Simulation summary

Pb5Ge2Si3 (space group R3m) was studied in LAK, where its computed E$_{g}$ equals 0.0 eV.
orthorhombic GaIn$_{4}$P$_{4}$Sb (space group Imm2, orthorhombic) was studied in evGW0@r2SCAN, where its computed E$_{g}$ equals 0.9 eV.
Within DD-r2SCANH+SOC, trigonal Cl$_{6}$Cs$_{2}$InLi (space group P$\bar{3}$m1, trigonal) (uniaxial strain ∥ [1$\bar{1}$00]: +1.5%, transverse dimensions constant) is found to have a computed E$_{g}$ of 7.2 eV.
hexagonal AuPt (space group P6$_{3}$/mmc, hexagonal) was studied in HISS, where its computed E$_{g}$ equals 0.0 eV. As measured, Au0.5Pt0.5 (alloy) has a band gap of 0 eV (metallic, no gap).